formula & space group & case & functional & remark & result \\
\hline
Ru3PdAl4 & Pmmm & - & r²SCAN & - & electron-phonon resistivity at 300 K 9.0 micro-ohm cm \\
InAlB2Sb2P2 & Pmm2 & - & HSE06 & doubtful: the cell and its end members may not have kept one structure & formation energy referenced to the Pmm2 phases of InAlB$_{2}$P$_{4}$ and InAlB$_{2}$Sb$_{4}$ 66.60 meV/atom \\
BiAlBa$_{2}$O$_{6}$ & R$\bar{3}$, #148 & at the lattice parameters of Ba$_{2}$ScBiO$_{6}$ & HSE06 & - & theoretical E$_{gap}$ 0.61 eV \\
Zr2TaSe4Te2 & P3m1 & - & HSE06+D3(BJ) & - & electronic density of states near the Fermi level (within about 0.2 eV) 0.313 states/eV per atom \\
HfW & Fd-3m & - & r2SCAN+SOC & - & formation energy per atom 0.17 eV/atom \\
Cr$_{3}$TiW$_{2}$ & Amm2, #38 & - & MACE-MPA-0 (machine-learned potential) & - & formation energy per atom 0.03 eV/atom \\
ordered Sn$_{0.25}$Si$_{0.75}$O$_{2}$ & Cmmm, #65 & - & r²SCAN & - & Debye temperature from elastic wave velocities 928.1 K \\
ZnRhMg & Pm, #6 & - & PBEsol & - & lowest optical phonon frequency at Γ (imaginary shown as negative) 73.75 cm⁻¹; electron-phonon mass enhancement parameter λ 0.191; 300 K electron mean free path 16.31 nm \\